Calculated properties

At the r²SCAN+rVV10//rev-vdW-DF2 level, the reaction CHCC* → CH* + C2* on Al-terminated D023-ZrAl3(110) (remark: the same calculation in rev-vdW-DF2 missed its lab check) shows an activation barrier relative to the adsorbed reactant of 1.61 eV. At the HSE06 ΔSCF on r²SCAN+rVV10 geometries level, a surface Ti atom (bonded to 5 O, and to N of the adsorbate; 0.6 Å below the adsorbate-free surface's top heavy atom; one of 3 alike) beside the adsorbed product of the step Ta(NMe2)5 → Ta(NMe2)4* + NMe2* on clean anatase TiO₂(101) (adsorption density 0.86 nm⁻²) (remark: its lab check passed, but had no case like this; the product may have lower forms; less sure, as electrons probably drifted into a level that the hole pulls down; less sure for a transition metal in a compound) shows a ΔEB(Ti 2p3/2) relative to the substrate line of -0.33 eV. At the HSE06 on r²SCAN geometries level, InGaZnO₄ (space group R3m) doped with 1.4×10²¹ cm⁻³ Y on 11.1% of the Zn sites (ordered uncharged dopants in a crystal with separate gallium and zinc layers, r2SCAN-optimized lattice of the undoped material, spin-orbit effects ignored) (remark: this method missed its lab check) shows a Fermi level relative to the valence band maximum of 4.376 eV, a blue shift of the absorption edge of 1.394 eV, a m*e,opt of 0.446 m0 and an unscreened plasma energy ħω_p of 2.05 eV. According to rev-vdW-DF2, adsorbed COOH on Al/Ru-terminated RuAl(110) (remark: this method missed its lab check) has a formation energy E_f with respect to gaseous H₂O, CH₄ and H₂ of 0.96 eV.